Computed values

compound  symmetry  method  minimum optical phonon frequency ω_min at the Γ point (imaginary modes negative) [1/cm]
orthorhombic Nb₂TaMo₃  Cmm2  PET-OMAD-S (machine-learned potential)  56.48